First-principles data

compound	symmetry	theory	remark	result
KBaF3	Pm-3m	PBEsol+D3(BJ)	doubtful	hole effective mass mh* harmonically averaged over directions 1.692 mₑ
TaRuCoAl	P4mm	MS2	-	theoretical electronic band gap 0.00 eV
NbWO4	Cmmm	PET-OMAD-S (machine-learned potential)	-	B0 263 GPa
Ni4Mg3Si3	Pm	LDA	-	volume 13.7 Å³/atom